Computed values

Task: estimate the rev-vdW-DF2 result for SiH3N(CH3)2 adsorbed on Si-terminated CoSi2(111) precovered with 3.6 CO per nm² (1.12 nm² cell).
Answer: Bader net charge Q$_{ads}$ 0.00 e, adsorption-induced work function shift Δφ -0.99 eV and maximum harmonic vibrational wavenumber of the adsorbate 3026 cm^-1

Q: What does rev-vdW-DF2 give for NiCp(NO) adsorbed on Ni-terminated δ-Ni2Si(100) (axes b < a < c) precovered with 2.9 N(CH3)2 per nm² (1.05 nm² cell) (remark: the layer rearranges into a higher form than its reference, and a lower one may exist; an adsorbate's ring lies on the surface, and has nearly left its metal)?
A: The Bader net charge Q$_{ads}$ is -0.69 e, the adsorption-induced work function shift Δφ is 0.24 eV and the maximum harmonic vibrational wavenumber of the adsorbate is 3121 cm^-1.

Q: What does rev-vdW-DF2 give for CH$_3$N(CH$_3$)CHC(CH$_3$)O adsorbate on Al/Cu-terminated η2-CuAl(001) slab (axes b < c < a)?
A: The Bader net charge Q$_{ads}$ is -1.00 e, the work function change upon adsorption at one adsorbate per 1.23 nm² is -0.90 eV and the maximum harmonic vibrational wavenumber of the adsorbate is 3060 cm^-1.

Task: estimate the rev-vdW-DF2 result for atomic iodine on the Si-terminated (011) surface of PtSi (lattice axes b < a < c), precovered with 4.4 PF$_3$ per nm² (in-plane cell area 1.58 nm²) (remark: the layer rearranges into a lower form than its reference; an adsorbed state may be short-lived; the search may have missed a lower arrangement of the layer).
Answer: Bader net charge Q$_{ads}$ -0.37 e, adsorption-induced work function shift Δφ -0.13 eV and maximum harmonic vibrational wavenumber of the adsorbate 129 cm^-1

Task: estimate the r2SCAN+rVV10 result for W(NtBu)2(NMe2)2 adsorbed on bare GaN(10-10) (coverage 0.55 per nm², intact).
Answer: sum of the net atomic Bader charges over the adsorbate 0.08 e and E$_{vac}$(after adsorption) − E$_{vac}$(before adsorption) -1.01 eV

Task: estimate the r2SCAN+rVV10 result for O$_2$ on the clean diamond(100)-(2×1) surface with symmetric dimers (0.99 intact molecules per nm²) (remark: at best metastable, as a reacted form is lower in r2SCAN+rVV10).
Answer: sum of the net atomic Bader charges over the adsorbate -1.01 e, E$_{vac}$(after adsorption) − E$_{vac}$(before adsorption) 0.36 eV and magnitude of the net Hirshfeld spin moment on the adsorbate 0.00 μB

Task: estimate the r2SCAN+rVV10 result for MoO$_2$Cl$_2$ on Ge(110) terminated by one H atom per surface Ge atom (0.74 intact molecules per nm²).
Answer: sum of the net atomic Bader charges over the adsorbate -0.05 e and E$_{vac}$(after adsorption) − E$_{vac}$(before adsorption) 0.23 eV

Q: What does r2SCAN+rVV10 give for MgCp2 adsorbed on W(110), with half a layer of O in threefold hollows (2×1) (0.88 intact molecules per nm²) (remark: partly dissociated, with a bond stretched by over 18%)?
A: The sum of the net atomic Bader charges over the adsorbate is 0.41 e and the ΔWF on adsorption is -0.72 eV.